At the r2SCAN level, the Sr<sub>In</sub> defect in InAl<sub>3</sub>P<sub>4</sub> (space group P-43m) (alloy with ordered site occupancies) shows a d<sub>NN</sub>(Sr–P) at q = +2 of 2.91 angstrom, a Sr displacement from the ideal lattice site, charge state +2 of 0.79 angstrom, a d<sub>NN</sub>(Sr–P) at q = 0 of 2.78 angstrom, a Sr displacement from the ideal lattice site, charge state 0 of 0.34 angstrom, a d<sub>NN</sub>(Sr–P) at q = -1 of 2.79 angstrom and a Sr displacement from the ideal lattice site, charge state -1 of 0.05 angstrom.